Simulation summary

We ran PBE+D3 on a freestanding sheet of BiSb$_{3}$Te$_{6}$ (space group Cm, monoclinic) (1 ML) and found that its m$_{e}$* is 0.10 mₑ. Experimentally, AlN (P63mc) has an ionisation energy of 9.5 eV (air-exposed epitaxial film, unchanged after sputter and anneal, synchrotron ARUPS). When a (110)-oriented surface of aluminium nitride (space group Fm-3m, cubic) (17.2 Å thick) is calculated with DFT (PBEsol), the valence band maximum below the vacuum level is 4.59 eV. When Zn2SeS (space group P-4m2) is calculated with DFT (r2SCAN), the cell length a is 3.909 Å, the unit-cell parameter c is 5.526 Å, the ρ is 4.756 g/cm³, the average nearest-neighbor distance is 2.373 Å and the average bond length from S to its 4 closest atoms is 2.353 Å. When the (010) surface of WNbO4 (space group Cmmm) (3.5 Å film) is calculated with DFT (PBE), the near-Fermi-level density of states (DOS, window half-width ≈ 0.2 eV) is 0.628 states/eV per atom. When Ti4Al2CN (space group P-3m1) is calculated with DFT (PBE), the E$_{f}$ is -0.96 eV/atom. Measurements on GeS (orthorhombic) find a band gap of 1.6 eV (indirect). We ran DFT (PBE) on germanium(II) sulfide (space group R3m, rhombohedral) and found that its calculated widest DOS gap near the Fermi level E$_{F}$ is 0.534 eV and its calculated occupied-unoccupied gap is 0.534 eV. We ran RPBE on a neutral missing Si atom (VSi) (site 3 of 9) in SnSi$_{9}$ (space group Cm, monoclinic) (supercell of 30 atoms, under tin-rich conditions) (remark: doubtful: it includes the strain energy of another functional's geometry) and found that its formation energy is 1.67 eV. When a (11-20) slab of Zn2AsBr (space group R3m) (film 4.1 angstroms in thickness) is calculated with PBEsol+D3(BJ), the valence band maximum below the vacuum level is 5.63 eV.